First-principles data

amorphous Ga-Zn oxide (Ga:Zn = 5:1), H atom (neighbours Ga at 1.61 Å (which has 3 O); nearest O at 2.54 and 2.57 Å; H at 1.82 Å) at an O vacancy holding two H (charge +1; as two H on metals; the missing O was bonded to 2 Ga and 1 Zn; nearest metals Ga at 1.8 Å, Ga at 2.2 Å, Zn at 2.3 Å, Ga at 2.9 Å and Ga at 3.2 Å); HSE06 on r2SCAN geometries (remark: a learned potential made the glass; the structure isn't a minimum in HSE06; this form is never the stable one in HSE06); ¹H Fermi contact hyperfine coupling 327 MHz; A_min(¹H) (hyperfine principal value of smallest magnitude) 322 MHz; ¹H A-tensor principal value (middle by absolute value) 326 MHz; largest-magnitude principal value of the ¹H hyperfine tensor 334 MHz
amorphous InGaO_x (In/Ga = 1/5), H atom (neighbours Ga at 1.61 Å (which has 3 O), In at 2.33 Å (4 O); nearest O at 2.37 and 2.56 Å) at an O vacancy with one H 2.8 Å away (charge 0; as H on metal; the missing O was bonded to 1 In and 2 Ga; the metals nearest to the vacant site are Ga at 2.1 Å, In at 2.2 Å, Ga at 2.6 Å, In at 2.8 Å and Ga at 3.2 Å); HSE06 on r2SCAN geometries (remark: not checked against measurements; a learned potential made the glass; this form is never the stable one in HSE06); ¹H Fermi contact hyperfine coupling 23.2 MHz; A_min(¹H) (hyperfine principal value of smallest magnitude) 20.2 MHz; ¹H A-tensor principal value (middle by absolute value) 21.5 MHz; largest-magnitude principal value of the ¹H hyperfine tensor 27.8 MHz
InGaZnO₄ (amorphous, low density, 5.24 g/cm³), H atom (neighbours Ga at 1.53 Å (which has 3 O), Zn at 2.08 Å (3 O); nearest O at 2.12 and 2.71 Å) at an O vacancy with one H 3.9 Å away (charge 0; as H on metal; the missing O was bonded to 1 In, 2 Ga and 1 Zn; the metals nearest to the vacant site are In at 2.0 Å, Zn at 2.3 Å, Zn at 2.4 Å, In at 2.6 Å and Zn at 3.5 Å); HSE06 on r2SCAN geometries (remark: not checked against measurements; a learned potential made the glass; it may ionize in a larger cell; this form is never the stable one in HSE06); ¹H Fermi contact hyperfine coupling 8.6 MHz; A_min(¹H) (hyperfine principal value of smallest magnitude) 6.9 MHz; ¹H A-tensor principal value (middle by absolute value) 7.7 MHz; largest-magnitude principal value of the ¹H hyperfine tensor 11.1 MHz
amorphous phase of In-Ga-Zn-O with 4:2:3 cation stoichiometry, H atom (neighbours Ga at 1.62 Å (which has 2 O), In at 2.06 Å (5 O); nearest O at 2.36 and 2.48 Å) at an O vacancy with one H 2.8 Å away (charge 0; as H on metal; the missing O was bonded to 2 In and 1 Ga; the metals nearest to the vacant site are Ga at 1.8 Å, Ga at 2.3 Å, In at 2.4 Å, Zn at 2.5 Å and In at 2.9 Å); HSE06 on r2SCAN geometries (remark: not checked against measurements; a learned potential made the glass; it may ionize in a larger cell; this form is never the stable one in HSE06); ¹H Fermi contact hyperfine coupling 146 MHz; A_min(¹H) (hyperfine principal value of smallest magnitude) 142 MHz; ¹H A-tensor principal value (middle by absolute value) 143 MHz; largest-magnitude principal value of the ¹H hyperfine tensor 153 MHz
amorphous InGaO_x (In/Ga = 1/2), H atom (neighbours In at 1.79 Å (which has 4 O), In at 2.27 Å (5 O); nearest O at 2.29 and 2.72 Å) at an O vacancy holding one H (charge 0; as H on metal; the missing O was bonded to 4 In; nearest metals In at 2.0 Å, In at 2.3 Å, In at 2.4 Å, Ga at 3.4 Å and Ga at 3.6 Å); LAK on r2SCAN geometries (remark: not checked against measurements; a learned potential made the glass; it may ionize in a larger cell; this form is never the stable one in HSE06); ¹H Fermi contact hyperfine coupling 24.8 MHz; A_min(¹H) (hyperfine principal value of smallest magnitude) 24.2 MHz; ¹H A-tensor principal value (middle by absolute value) 24.4 MHz; largest-magnitude principal value of the ¹H hyperfine tensor 25.7 MHz
amorphous In-Zn oxide (In:Zn = 1:1), H atom (neighbours Zn at 1.64 Å (which has 3 O), In at 1.91 Å (4 O); nearest O at 2.90 and 2.96 Å) at an O vacancy holding one H (charge 0; as H on metal; the missing O was bonded to 1 In and 2 Zn; nearest metals Zn at 1.6 Å, In at 2.1 Å, Zn at 2.3 Å, In at 2.9 Å and Zn at 3.4 Å); LAK on r2SCAN geometries (remark: not checked against measurements; a learned potential made the glass; this form is never the stable one in HSE06); ¹H Fermi contact hyperfine coupling 44 MHz; A_min(¹H) (hyperfine principal value of smallest magnitude) 40.3 MHz; ¹H A-tensor principal value (middle by absolute value) 40.7 MHz; largest-magnitude principal value of the ¹H hyperfine tensor 51.0 MHz
amorphous In-Ga-Zn oxide (In:Ga:Zn = 2:3:1), H atom (neighbours Ga at 1.82 Å (which has 4 O), In at 1.87 Å (5 O); nearest O at 2.50 and 2.65 Å) at an O vacancy holding one H (charge 0; as H on metal; the missing O was bonded to 1 In and 2 Ga; nearest metals Ga at 1.7 Å, In at 2.2 Å, Ga at 2.4 Å, Ga at 3.4 Å and Ga at 3.8 Å); HSE06 on r2SCAN geometries (remark: not checked against measurements; a learned potential made the glass; this form is never the stable one in HSE06); ¹H Fermi contact hyperfine coupling 15.7 MHz; A_min(¹H) (hyperfine principal value of smallest magnitude) 14.6 MHz; ¹H A-tensor principal value (middle by absolute value) 14.9 MHz; largest-magnitude principal value of the ¹H hyperfine tensor 17.5 MHz
amorphous GaZnO_x (Ga/Zn = 2/1), H atom (neighbours Ga at 1.72 Å (which has 3 O), Ga at 1.74 Å (4 O); nearest O at 2.69 and 2.82 Å) at an O vacancy holding one H (charge 0; as H on metal; the missing O was bonded to 2 Ga and 1 Zn; nearest metals Ga at 1.8 Å, Ga at 1.9 Å, Zn at 3.3 Å, Ga at 3.3 Å and Ga at 3.3 Å); LAK on r2SCAN geometries (remark: not checked against measurements; a learned potential made the glass; the structure isn't a minimum in HSE06; it may ionize in a larger cell; this form is never the stable one in HSE06); ¹H Fermi contact hyperfine coupling 11.6 MHz; A_min(¹H) (hyperfine principal value of smallest magnitude) 9.6 MHz; ¹H A-tensor principal value (middle by absolute value) 9.9 MHz; largest-magnitude principal value of the ¹H hyperfine tensor 15.2 MHz
amorphous GaZnO_x (Ga/Zn = 1/2), H atom (neighbours Zn at 1.64 Å (which has 2 O), Zn at 1.82 Å (3 O); nearest O at 2.62 and 2.69 Å) at an O vacancy holding one H (charge 0; as H on metal; the missing O was bonded to 4 Zn; nearest metals Zn at 1.5 Å, Zn at 1.6 Å, Zn at 1.8 Å, Zn at 2.4 Å and Zn at 3.5 Å); HSE06 on r2SCAN geometries (remark: not checked against measurements; a learned potential made the glass; this form is never the stable one in HSE06); ¹H Fermi contact hyperfine coupling 277 MHz; A_min(¹H) (hyperfine principal value of smallest magnitude) 275 MHz; ¹H A-tensor principal value (middle by absolute value) 277 MHz; largest-magnitude principal value of the ¹H hyperfine tensor 280 MHz
amorphous InZnO_x (In/Zn = 5/1), H atom (neighbours In at 1.86 Å (which has 4 O), In at 2.17 Å (4 O), In at 2.43 Å (4 O); nearest O at 2.88 and 3.04 Å) at an O vacancy holding one H (charge 0; as H on metal; the missing O was bonded to 3 In; nearest metals In at 2.1 Å, In at 2.1 Å, In at 2.2 Å, In at 3.1 Å and Zn at 3.5 Å); r²SCAN (remark: not checked against measurements; a learned potential made the glass; the structure isn't a minimum in HSE06; it may ionize in a larger cell; this form is never the stable one in HSE06); ¹H Fermi contact hyperfine coupling 41.6 MHz; A_min(¹H) (hyperfine principal value of smallest magnitude) 38.1 MHz; ¹H A-tensor principal value (middle by absolute value) 38.7 MHz; largest-magnitude principal value of the ¹H hyperfine tensor 48.0 MHz
amorphous phase of In-Ga-Zn-O with 1:1:2 cation stoichiometry, H atom (neighbours Zn at 1.63 Å (which has 2 O), Ga at 1.77 Å (4 O); nearest O at 2.38 and 2.54 Å) at an O vacancy with one H 2.1 Å away (charge 0; as H on metal; the missing O was bonded to 1 In, 1 Ga and 2 Zn; the metals nearest to the vacant site are Zn at 1.6 Å, Zn at 1.9 Å, In at 2.2 Å, Ga at 3.0 Å and Ga at 3.5 Å); LAK on r2SCAN geometries (remark: not checked against measurements; a learned potential made the glass; it may ionize in a larger cell; this form is never the stable one in HSE06); ¹H Fermi contact hyperfine coupling 81.3 MHz; A_min(¹H) (hyperfine principal value of smallest magnitude) 78.3 MHz; ¹H A-tensor principal value (middle by absolute value) 78.6 MHz; largest-magnitude principal value of the ¹H hyperfine tensor 87.0 MHz
amorphous phase of In-Ga-Zn-O with 1:3:2 cation stoichiometry, H atom (neighbours In at 1.73 Å (which has 5 O), In at 2.03 Å (5 O), Ga at 2.16 Å (5 O); nearest O at 2.41 and 2.46 Å) at an O vacancy with one H 4.2 Å away (charge 0; as H on metal; the missing O was bonded to 2 In and 1 Ga; the metals nearest to the vacant site are Ga at 1.9 Å, Zn at 1.9 Å, Zn at 2.3 Å, In at 3.1 Å and Ga at 3.8 Å); LAK on r2SCAN geometries (remark: not checked against measurements; a learned potential made the glass; this form is never the stable one in HSE06); ¹H Fermi contact hyperfine coupling 5.8 MHz; A_min(¹H) (hyperfine principal value of smallest magnitude) 5.0 MHz; ¹H A-tensor principal value (middle by absolute value) 5.1 MHz; largest-magnitude principal value of the ¹H hyperfine tensor 7.3 MHz